Simulation summary

With r²SCAN, we obtain for C9 Ti10 (space group C2/c) an elastic constant (C44) of 184 GPa, an elastic constant (C55) of 187 GPa, an elastic constant (C66) of 185 GPa, an elastic constant (C15) of -0.4 GPa, an elastic constant (C25) of -4.6 GPa and an elastic constant (C35) of 6.6 GPa.

With r²SCAN, we obtain for Na6P4O10·4H2O (space group P-1) an elastic constant (C44) of 22.8 GPa, an elastic constant (C55) of 16.7 GPa, an elastic constant (C66) of 24.5 GPa, an elastic constant (C14) of -0.1 GPa, an elastic constant (C15) of -1.5 GPa and an elastic constant (C16) of -2.9 GPa.

Calculations on Sc5 Se2 Si2 (space group Cmce) with r²SCAN yield an elastic constant (C11) of 168 GPa, an elastic constant (C12) of 48.7 GPa, an elastic constant (C13) of 51.8 GPa, an elastic constant (C22) of 181 GPa, an elastic constant (C23) of 26.3 GPa and an elastic constant (C33) of 183 GPa.

With r²SCAN, we obtain for Al4 Hf3 Pd2 (space group C2/m) an elastic constant (C46) of 2.0 GPa.